First-principles data

We ran r2SCAN meta-GGA on a neutral titanium-on-nickel antisite defect (Ti_Ni) (site 2 of 3) in monoclinic TiPt4Ni3Si8 (space group Pm) (32-atom cell) and found that its mean outward shift of the defect site's first shell of neighbours is 0.055 Å and its largest shift of a host atom is 0.166 Å.
We ran r2SCAN meta-GGA on gold incorporated on the silver sublattice (Au_Ag) in tetragonal AgCu5Zn4 (space group P4/mmm) (1 in 4) and found that its change in volume per atom is 0.052 %.
When O substituting for S in AuGaS2 (space group R-3m) (1 in 14) is calculated with r2SCAN+rVV10, the substitution energy is -0.84 eV.
We ran WC on a (001) slab of monoclinic MgRuO4 (space group P21/c) (10.0 Å film) (remark: doubtful: it includes the strain energy of another functional's geometry) and found that its surface energy is 1.21 J/m2.
We ran r2SCAN+rVV10 on Ti2CrRh (space group P4/mmm) and found that its energy of formation is -0.44 eV/atom.
When monoclinic Rb3KAg2P2 (space group Pm) is calculated with HISS, the calculated widest gap near the Fermi level is 1.968 eV and the calculated gap between filled and empty levels is 1.968 eV.
We ran DFT (PBEsol) on a (001) slab of monoclinic Mg4Co (space group C2/c) (11.7 Å film) and found that its density of states within about 0.2 eV of the Fermi level is 0.588 states/eV per atom, its spin polarisation near the Fermi level is -18.51 % and its largest spin moment on one atom is 0.985 μB.
When a neutral calcium-site vacancy (V_Ca) (9-fold site) in orthorhombic Ca5Cu2In (space group Fmmm) (32-atom cell) is calculated with DFT (PBEsol), the density of states within about 0.4 eV of the Fermi level is 0.675 states/eV per atom.
We ran PBEsol+DMFT on hexagonal Ta2MoN3 (space group P-62m) and found that its largest lasting moment of a d shell in the paramagnet is 0.427 μB and its largest instantaneous moment of a d shell is 1.791 μB.
We ran DFT-LDA on a (001) slab of orthorhombic Rb2CuCl2Br2 (space group Cmce) (3.6 Å film) and found that its ionization energy is 6.00 eV.
We ran r2SCAN meta-GGA on tetragonal Nb4W5 (space group I4/mmm) and found that its lattice constant a is 9.676 Å, its lattice constant c is 3.208 Å, its density is 14.27 g/cm³, its mean distance to the nearest neighbour is 2.760 Å and its mean distance from Nb to its 14 nearest neighbours is 2.987 Å.
When P substituting for Se (3-fold site) in LaCuSe2 (space group P21/c) (1 in 16) is calculated with HSE06 hybrid DFT (remark: doubtful), the net spin moment of the cell is 1 μB.
When trigonal InGa2AlP4 (space group P3m1) is calculated with HISS, the calculated smallest direct gap is 2.208 eV.
We ran DFT (PBEsol) on tetragonal Zr4AuAg (space group P4/mmm) and found that its elastic constant C33 is 149.7 GPa, its elastic constant C44 is 70.98 GPa, its Poisson's ratio (Hill average) is 0.341, its longitudinal speed of sound in a polycrystal is 4.467 km/s, its transverse speed of sound in a polycrystal is 2.194 km/s and its elastic Debye temperature is 267.9 K.
When rock-salt InSe (space group Fm-3m) is calculated with r2SCAN meta-GGA, the density of states within about 0.4 eV of the Fermi level is 0.421 states/eV per atom.
When tin incorporated on the indium sublattice (Sn_In) (site 2 of 6) in rhombohedral In6Al2P7Sb (space group R3m) (1 in 18) is calculated with r2SCAN meta-GGA (remark: doubtful), the net spin moment of the cell is 0.479 μB and the largest spin moment on one atom is 0.065 μB.
We ran r2SCAN meta-GGA on a neutral Hf vacancy in Hf2SnGeO8 (space group C2/m) (36-atom cell) and found that its mean outward shift of the defect site's first shell of neighbours is 0.109 Å and its largest shift of a host atom is 0.390 Å.
When Zn substituting for In (4-fold site) in In2Te3 (space group P1) (1 in 14) is calculated with rMS-RPBEl (remark: doubtful: it includes the strain energy of another functional's geometry), the substitution energy is 0.41 eV.
We ran r2SCAN meta-GGA on a neutral carbon interstitial (C_i) in tetragonal Zr4NiGe (space group I422) (24-atom cell, from the pure elements) and found that its defect formation energy is -0.48 eV.
We ran r2SCAN meta-GGA on a (11-20) slab of hexagonal La2PdAgGe2 (space group P-6m2) (11.0 Å film) and found that its mean distance to the nearest neighbour is 2.719 Å, its distance between the film's outermost nuclei is 9.209 Å and its shortest distance between two atoms is 2.515 Å.
We ran r2SCAN meta-GGA on a (010) slab of orthorhombic Nb3Pd (space group Cmmm) (8.7 Å film) and found that its work function is 4.33 eV.
We ran HSE06 hybrid DFT on a two-dimensional (2D) nanosheet of HfPt4S2Se8 and found that its calculated widest gap near the Fermi level is 1.520 eV and its calculated gap between filled and empty levels is 1.520 eV.
We ran rev-vdW-DF2 on rhombohedral Zr3N (space group R-3c) and found that its density of states within about 0.4 eV of the Fermi level is 0.804 states/eV per atom.
We ran DFT (PBEsol) on orthorhombic Ta4Ru3RhGa2Al2 (space group Imm2) (remark: doubtful: it relaxed to a cell whose proportions differ from the given one's by over 8%) and found that its longitudinal speed of sound in a polycrystal is 5.046 km/s, its transverse speed of sound in a polycrystal is 2.378 km/s and its elastic Debye temperature is 323.7 K.